{"compound": "(-111) facet of monoclinic HfO2 hydroxylated to 2.3 terminal and 2.3 bridging OH sites per nm²", "system": "band of the bend of OH bonded to two Hf (the 2nd highest in wavenumber of 5 such; one mode per cell) at the reacting site before the step O-H* + RuCp2 → O-Ru(C5H5)* + CpH, 1.3 nm² cell", "method": "r²SCAN+rVV10", "remark": "such values missed their lab check in r2SCAN+rVV10", "harmonic wavenumber [cm-1]": 949, "harmonic wavenumber with D in place of H [cm-1]": 690}
{"compound": "α-cristobalite SiO2(101) with 4.9 single silanols per nm²", "system": "band of the O-H stretch of OH bonded to Zr (the 3rd highest in wavenumber of 3 such; one mode per cell) at the reacting site before the step Zr-O-H* + HfCl4 → Zr-O-HfCl3* + HCl (earlier: ZrCl4 binds at O-H and loses Cl as HCl, then H2O replaces the grafted group's Cl with OH, releasing HCl (three times)), 1.6 nm² cell", "method": "PBEsol", "remark": "such values missed their lab check in r2SCAN+rVV10", "harmonic wavenumber [cm-1]": 3705}